{"compound": "AlN", "system": "technetium on the aluminum site, charge +2, spin 1, about C3v symmetry, nucleus: Al with 4 N at 1.86 to 1.96 Å, 3.18 Å from the atom with the most spin, mean of 6 alike", "method": "HSE06", "remark": "the isotropic part lacks core polarization", "a_iso(²⁷Al) [MHz]": 8.43, "²⁷Al anisotropic hyperfine constant b (A∥ = a + 2b) [MHz]": 1.25}
{"compound": "α-Al2O3", "space_group": "R-3c", "system": "tantalum interstitial, charge -1, spin 1, about C1 symmetry, nucleus: Al with 4 O at 1.81 to 1.91 Å, 2.34 Å from the atom with the most spin", "method": "DD-PBE0 on HSE06 geometries", "remark": "this charge is never the stable one; the ground state is unsure; the isotropic part lacks core polarization", "a_iso(²⁷Al) [MHz]": -31.9, "²⁷Al anisotropic hyperfine constant b (A∥ = a + 2b) [MHz]": -1.25}